With PET-OMAD-S (machine-learned potential), we obtain for the (010) surface plane of La3Pd2Au3 [Cmcm, orthorhombic] (10.5 Å thin film) a surface energy per unit area of 0.84 J m⁻².
With MACE-MPA-0 (machine-learned potential), we obtain for the (11-20) surface plane of LaYPS [R3m, rhombohedral] (6.1 Å thin film) a surface energy per unit area of 1.16 J m⁻².